First-principles data

Task: estimate the HSE result for Sc8CuRuRh2 [I4/mmm].
Answer: density of states within about 0.4 eV of the Fermi level 0.676 states/eV per atom

Task: estimate the PBEsol+DMFT result for Hf2Ti2O [P4/mmm] (+2% uniaxial deformation along [110], cell otherwise fixed).
Answer: largest lasting moment of a d shell in the paramagnet 0.155 μB, largest instantaneous moment of a d shell 1.603 μB and mass enhancement of the quasiparticles 1.138

Q: What does HSE give for BeZn3Te4 [P-43m] (+3% biaxial strain in the (001) plane, other dimensions held)?
A: The calculated band gap is 2.3 eV.

Q: What does GGA-PBEsol give for YNbSe4 [C2/c]?
A: The density of states within about 0.4 eV of the Fermi level is 0.178 states/eV per atom.

Q: What does r²SCAN give for Cd2HgAsI3 [Pm]?
A: The lattice constant a is 7.518 Å, the lattice constant b is 4.607 Å, the lattice constant c is 7.875 Å, the density is 5.364 g/cm³, the mean distance to the nearest neighbour is 2.697 Å and the β of the conventional cell is 90.06 °.

Q: What does GGA-PBEsol give for HfTi3CN [Amm2]?
A: The elastic Debye temperature is 570.8 K.

Q: What does GGA-PBEsol give for ordered Mg0.25Hg0.5Zn0.25Te [P3m1] (+2.25% shear deformation between [11-20] and [0001])?
A: The energy relative to the unstrained cell is 0.585 meV/atom and the shear stress is 0.257 GPa.

Task: estimate the r²SCAN-L result for Fr3CsPt2H4 [Amm2] (biaxially strained by +1.5% in the (100) plane).
Answer: volume 28 Å³ per atom

Q: What does r²SCAN give for CaMgS2O8 [R-3]?
A: The mean electron mass is 1.73 electron masses.

Task: estimate the rev-vdW-DF2 result for ordered Ge0.5Si0.5O2 [P21/c].
Answer: calculated band gap 3.2 eV

Task: estimate the vdW-DF-cx result for gallium diiodide (GaI2) [C2/m].
Answer: energy of formation -0.8 eV per atom

Q: What does r²SCAN give for ordered Ga0.25Al0.75Sb0.25As0.75 [R3m] (-1.2% uniaxial deformation along [1-100])?
A: The calculated smallest direct gap is 1.082 eV.

Task: estimate the BEEF-vdW result for Li2H6PtO6 [P-3] (remark: without LO-TO splitting).
Answer: top optical phonon 3641 cm⁻¹

Task: estimate the HSE result for ordered PbGe0.5Si4.5 [P3m1].
Answer: calculated band gap 0.0 eV

Task: estimate the PET-MAD-S 1.6 (machine-learned potential) result for Tl2CdGeS4 [I-42m].
Answer: energy of formation -0.6 eV per atom

Q: What does r²SCAN give for TiTaCu2 [P-6m2]?
A: The calculated band gap is 0.0 eV.

Q: What does BEEF-vdW give for Sn3PbSi2 [Imm2] (biaxially strained by +2.4% in the (100) plane)?
A: The volume is 33 Å³ per atom.

Task: estimate the HSE result for CaLuSeS [R3m] (remark: without LO-TO splitting).
Answer: top optical phonon 280 cm⁻¹

Q: What does r²SCAN give for CaAuCu4 [F-43m]?
A: The volume is 15 Å³ per atom.

Q: What does GGA-PBEsol give for mercury telluride (HgTe) [F-43m] (+1% uniaxial deformation along [111])?
A: The energy relative to the unstrained cell is 0.555 meV/atom and the uniaxial stress, positive in tension is 0.530 GPa.

Task: estimate the r²SCAN result for Sc2Ru2Al [Immm].
Answer: energy of formation -0.6 eV per atom

Task: estimate the PET-MAD-S 1.6 (machine-learned potential) result for HfAuIn [Cmcm] (remark: without LO-TO splitting).
Answer: top optical phonon 165 cm⁻¹

Q: What does PET-OMAD-S (machine-learned potential) give for MgCd2Se3 [Cmc21] (biaxially strained by +2% in the (001) plane) (remark: without LO-TO splitting)?
A: The top optical phonon is 261 cm⁻¹.

Task: estimate the rSCAN result for ordered Sn0.25Si0.75 [Pmma] (-3% uniaxial deformation along [001]).
Answer: density of states within about 0.2 eV of the Fermi level 0.098 states/eV per atom